MoCl5(ads) → MoCl4(ads) + Cl(ads) on Mo(321) at a Cl precoverage of 7.2 nm⁻², 1.11 nm² cell
functional: harmonic transition-state theory on r2SCAN+rVV10//rev-vdW-DF2
remark: the same calculation in rev-vdW-DF2 missed its lab check on clean surfaces' barriers; the layer rearranges into a higher form than its reference, and a lower one may exist; an adsorbed state may be short-lived; it may split as it lands; the barrier may be too high, as the path starts above the reactants' lowest state; no saddle was found on the path
log10 of the reverse rate constant in s⁻¹ at 300 °C, per site at unit coverages: -8.4